{"compound": "TaWSi₄(100) surface", "space_group": "C2/m", "system": "thickness t = 16.0 Å", "method": "DFT (PBE)", "DOS near EF (about ±0.2 eV) [states/eV per atom]": 0.438}
{"compound": "spinel Y₂ZnSe₄", "system": "yttrium-site zirconium, doped with 25% zirconium", "method": "DFT (PBEsol)", "remark": "doubtful", "net spin magnetic moment per cell [μ_B]": 0.375, "maximum site-projected spin moment [μ_B]": 0.136}
{"compound": "SrCdSi₃(100) surface", "space_group": "I4mm", "system": "thickness t = 4.6 Å", "method": "PET-MAD-S 1.6 (machine-learned potential)", "surface formation energy [J m-2]": 0.49}
{"compound": "galena (lead sulfide)", "system": "(001) facet, thickness t = 18.0 Å", "method": "HSE06 hybrid DFT", "theoretical lowest direct bandgap [eV]": 1.694, "experiment": "bulk PbS (rocksalt, Fm-3m): smallest direct gap = 0.41 eV (300 K, direct)"}
{"compound": "Ge3SiO8", "space_group": "P2", "system": "Bi substituting for Ge (site 1 of 3), 1 in 6", "method": "mBJ", "remark": "doubtful", "net spin magnetic moment per cell [μ_B]": 0.992}
{"compound": "ordered Sb₂Te₂.₅Se₀.₅", "space_group": "P1", "system": "neutral native tellurium interstitial, 30-site supercell, all Δμ = 0 relative to the elemental phases", "method": "DFT-LDA", "remark": "doubtful: it includes the strain energy of another functional's geometry", "energy of formation [eV]": 1.55}
{"compound": "Sb₂S₃ (antimony trisulfide)", "space_group": "Pnma", "system": "antimony-site tin (3-fold site), 1 in every 16 substituted", "method": "PBE+D3(BJ)", "cell length a [Å]": 11.14, "cell length b [Å]": 3.844, "unit-cell parameter c [Å]": 10.85, "average nearest-neighbor distance at the 3-coordinate dopant site [Å]": 2.631, "relative change in volume per atom [%]": -0.564}
{"compound": "Ge₅Si", "space_group": "Cm", "system": "+1.5% biaxial strain in the (112̄0) plane ({110} of the parent cubic lattice)", "method": "optB88-vdW", "theoretical electronic gap between occupied and empty levels [eV]": 0.000}
{"compound": "scheelite-type zirconium germanate(001) surface", "system": "thickness t = 5.3 Å", "method": "PBE0@PBE", "theoretical band gap Eg [eV]": 6.36}
{"compound": "Pt₂Ni₃(100) surface", "space_group": "C2/m", "system": "thickness t = 3.7 Å", "method": "DFT (PBEsol)", "net spin moment [μB/atom]": 0.69}
{"compound": "LaYTa₂O₈", "space_group": "P2", "method": "DFT-LDA", "remark": "doubtful: it includes the strain energy of another functional's geometry", "energy relative to the composition-weighted average of YTaO₄ and LaTaO₄ in their P2/c forms [meV per atom]": 12.82}
{"compound": "PbHgSe₂", "space_group": "R3m", "system": "2D form, 2-layer-thick film", "method": "PBEsol+D3", "theoretical band gap Eg [eV]": 0.20}